First-principles data

According to PET-OMat-S (machine-learned potential), the neutral Ta self-interstitial in TaMo3S7Te (space group P3m1) (36-atom supercell, elemental reference states) (remark: doubtful: it includes the strain energy of another functional's geometry) has an energy of formation of 1.51 eV.
According to PET-MAD-S 1.6 (machine-learned potential), a neutral Al-on-Pd antisite in Ca3Pd4Al4 (space group I-42m) (33-atom cell, from the pure elements) has an energy of formation of 1.31 eV.
At the HSE level, the neutral Sn self-interstitial in La3IrPd2Sn3 (space group P-62m) (27-atom supercell, elemental reference states) (remark: doubtful: it includes the strain energy of another functional's geometry) shows an energy of formation of 2.37 eV.
According to r²SCAN, the neutral Ba vacancy in Ba3Pd4Au4 (space group I-42m) (33-atom supercell, elemental reference states) has an energy of formation of 3.38 eV.
According to GGA-PBEsol, the neutral Y vacancy (site 2 of 3) in Y3Sc4AlN8 (space group P2) (32-atom supercell, elemental reference states) (remark: doubtful) has an energy of formation of 8.18 eV.
According to r²SCAN+D3(BJ), a neutral F interstitial in NaGaGeO4 (space group I-4) (35-atom cell, from the pure elements) has an energy of formation of -0.28 eV.
According to GGA-PBEsol, neutral Ga on the Co site in CrCo2GaC (space group P4/mmm) (30-atom supercell, elemental reference states) has an energy of formation of 1.60 eV.
At the HSE level, neutral Sb on the In site (next to 3 P and 1 Sb) in In5P2As2Sb (space group Cm) (30-atom supercell, elemental reference states) (remark: doubtful: it includes the strain energy of another functional's geometry) shows an energy of formation of 2.07 eV.
According to MS-PBEl, neutral Tc on the Tl site in Tl2TcCl6 (space group Fm-3m) (36-atom supercell, elemental reference states) (remark: doubtful: it includes the strain energy of another functional's geometry) has an energy of formation of 7.12 eV.
According to GGA-PBEsol, a neutral P-on-Ru antisite (4-fold site) in ZrRu6P4 (space group P-6m2) (33-atom cell, from the pure elements) has an energy of formation of 2.83 eV.
According to LDA, the neutral Zn vacancy (site 5 of 7) in MgZn7O8 (space group Cm) (32-atom supercell, elemental reference states) (remark: doubtful: it includes the strain energy of another functional's geometry) has an energy of formation of 6.40 eV.
At the LDA level, the neutral N vacancy (next to 1 In and 5 Sc) in YSc4In3N8 (space group C2/m) (32-atom supercell, elemental reference states) (remark: doubtful: it includes the strain energy of another functional's geometry) shows an energy of formation of 3.51 eV.
According to GGA-PBEsol, a neutral Sb vacancy (next to 3 Pt and 1 Sb) in IrPt3Sb8 (space group R-3) (24-atom cell, from the pure elements) has an energy of formation of 2.92 eV.
According to MS-PBEl, the neutral Te vacancy (site 3 of 3) in Hf2TiSe3Te3 (space group P3m1) (36-atom supercell, elemental reference states) (remark: doubtful: it includes the strain energy of another functional's geometry) has an energy of formation of 2.40 eV.
According to AM05, a neutral La vacancy (site 1 of 2) in La3Pt2Si4 (space group C2/m) (27-atom cell, from the pure elements) (remark: doubtful: it includes the strain energy of another functional's geometry) has an energy of formation of 4.66 eV.
At the GGA-PBEsol level, the neutral Mg vacancy (next to 3 In, 1 Ir, 4 Mg and 3 Pd) in Mg4IrPdIn2 (space group P-6m2) (32-atom supercell, elemental reference states) shows an energy of formation of 0.77 eV.
According to GGA-PBEsol, the neutral Cu vacancy (site 2 of 2) in Ti4AgCu3Al4 (space group Amm2) (36-atom supercell, elemental reference states) has an energy of formation of 1.54 eV.
At the HSE level, the neutral C vacancy in Ca2Ni2GaC (space group Immm) (24-atom supercell, elemental reference states) (remark: doubtful: it includes the strain energy of another functional's geometry) shows an energy of formation of 0.54 eV.
According to GGA-PBEsol, a neutral Hf vacancy (next to 12 Fe, 3 Ga and 1 Hf) in Hf3Fe8Ga (space group Cm) (36-atom cell, from the pure elements) has an energy of formation of 4.27 eV.
At the GGA-PBEsol level, a neutral Ta vacancy (next to 4 Mo and 4 Ta) in Ta3Mo (space group Fm-3m) (32-atom cell, Ta-rich) shows an energy of formation of 3.59 eV.
According to r²SCAN, the neutral Se vacancy in BaYAgS2Se (space group Cmcm) (36-atom supercell, elemental reference states) has an energy of formation of 2.55 eV.
According to GGA-PBEsol, neutral S on the Se site (site 5 of 5) in Be2Zn4SSe5 (space group P3m1) (48-atom supercell, elemental reference states) has an energy of formation of -0.22 eV.
At the vdW-DF-C09 level, the neutral S vacancy (site 2 of 4) in TaMoS4 (space group R3m) (24-atom supercell, elemental reference states) (remark: doubtful: it includes the strain energy of another functional's geometry) shows an energy of formation of 3.45 eV.
According to GGA-PBEsol, the neutral O vacancy (next to 2 Mg and 2 Ti) in MgTiO3 (space group P-1) (30-atom supercell, elemental reference states) has an energy of formation of 6.03 eV.
According to GGA-PBEsol, the neutral Hf vacancy (8-fold site) in Hf2NiSi2 (space group C2/m) (30-atom supercell, elemental reference states) has an energy of formation of 4.09 eV.
At the PET-OMat-S (machine-learned potential) level, neutral Cd on the Hg site (next to 4 Te) in CdHgSeTe (space group P3m1) (48-atom supercell, elemental reference states) shows an energy of formation of -0.62 eV.
According to r²SCAN+rVV10, a neutral Po vacancy in NiPo (space group P63/mmc) (32-atom cell, Ni-rich) has an energy of formation of 1.85 eV.
At the BEEF-vdW level, a neutral O interstitial in Sc4CoPd2Zn (space group R-3m) (32-atom cell, from the pure elements) (remark: doubtful: it includes the strain energy of another functional's geometry) shows an energy of formation of -3.28 eV.
According to r²SCAN+rVV10+SOC, neutral Zn on the Ge site in Zn2SiGeP4 (space group I-4) (40-atom supercell, elemental reference states) (remark: doubtful: it includes the strain energy of another functional's geometry) has an energy of formation of 1.35 eV.
According to rMS-RPBEl, a neutral Ga-on-Rh antisite in Sc3RuRh2Ga3 (space group P-62m) (27-atom cell, from the pure elements) (remark: doubtful: it includes the strain energy of another functional's geometry) has an energy of formation of 0.52 eV.
According to r²SCAN, the neutral Sc vacancy (12-fold site) in Sc3CoIn2 (space group P4/mmm) (24-atom supercell, elemental reference states) (remark: doubtful) has an energy of formation of 1.63 eV.
At the HSE level, the neutral Pd vacancy (12-fold site) in SrPd3P (space group C2/m) (30-atom supercell, elemental reference states) (remark: doubtful: it includes the strain energy of another functional's geometry) shows an energy of formation of 1.60 eV.